First-principles data

With rev-vdW-DF2, we obtain for CH3C(O)CHC(CH2)O detachment on Co/Si-terminated CoSi(100) (Co(CH3C(O)CHC(CH2)O)(acac) → Co(acac) + CH3C(O)CHC(CH2)O, all species adsorbed) (acac: acetylacetonate) (remark: DFT didn't follow the whole path) a Co-O distance in the transition state (breaking bond) of 2.05 Å, a magnitude of the transition state's imaginary frequency (rigid slab) of 136 cm-1, a net Bader charge on the adsorbate in the transition state of -1.48 e and a zero-point correction to the forward barrier of -0.07 eV.